Computed values

| crystal | space group | theory | result |
|---|---|---|---|
| monoclinic InAg2NaF6 | P21/c, no. 14 | r²SCAN | average Bader volume of Na 7.7 Å3; average Bader volume of Ag 19.3 Å3; average Bader volume of In 10.9 Å3; average Bader volume of F 14.0 Å3 |
| orthorhombic GdCsSiS4 | P212121, no. 19 | r²SCAN+rVV10 | C11 52.1 GPa; C12 15.6 GPa; C13 11.6 GPa; C22 69.9 GPa; C23 11.6 GPa; C33 50.3 GPa |